Calculated properties

Compound	Space group	Case	Method	Volume [Å³ per atom]
TiTaC2	P4/mmm	-	LAK	10.9
BiGeSbTe4	R3m	+1.6% uniaxial strain along [1-100]	DFT-LDA	29.7
sodium nickel tin oxide (NaNiSn3O8)	Cm	-	PBE+U	13.5
SnGe3TeSe3	Pm	+2.4% biaxial strain in the (001) plane	DFT-LDA	24.8